Computed values

crystal & space group & theory & result \\
\hline
HfNbRh6 & P-6m2 & r2SCAN & number of 5d electrons per hafnium atom in filled states 2.9; centre of gravity of the occupied Hf 5d states with respect to the Fermi energy -2.95 eV; number of 4d electrons per niobium atom in filled states 4.0; centre of gravity of the occupied Nb 4d states with respect to the Fermi energy -2.93 eV; number of 4d electrons per rhodium atom in filled states 8.2; centre of gravity of the occupied Rh 4d states with respect to the Fermi energy -2.88 eV \\
SrIrIn2 & Cmcm & r2SCAN & number of 5d electrons per iridium atom in filled states 8.4; centre of gravity of the occupied Ir 5d states with respect to the Fermi energy -2.09 eV; number of 5s electrons per indium atom in filled states 1.3; centre of gravity of the occupied In 5s states with respect to the Fermi energy -5.65 eV; number of 5p electrons per indium atom in filled states 2.2; centre of gravity of the occupied In 5p states with respect to the Fermi energy -2.73 eV \\
Sc2FeSn6 & Cmmm & r2SCAN & number of 5p electrons per tin atom in filled states 2.8; centre of gravity of the occupied Sn 5p states with respect to the Fermi energy -3.21 eV \\
BiGa(SeO3)3 & P212121 & r2SCAN & number of 6s electrons per bismuth atom in filled states 1.8; bismuth 6s band centre (filled states only, valence band top at zero) -8.03 eV; number of 6p electrons per bismuth atom in filled states 1.3; bismuth 6p band centre (filled states only, valence band top at zero) -3.70 eV; number of 4s electrons per gallium atom in filled states 0.5; gallium 4s band centre (filled states only, valence band top at zero) -6.76 eV \\